First-principles data

When an O vacancy in amorphous In-Ga-Sn oxide (In:Ga:Sn = 1:1:1) (12 sampled sites that can trap electrons, Fermi level at the conduction band minimum) is calculated with DD-PBE0 (remark: a learned potential made the glass; not checked against measurements), the share of sites most stable in charge state +2 is 58 % and the share of sites most stable in charge state 0 is 42 %.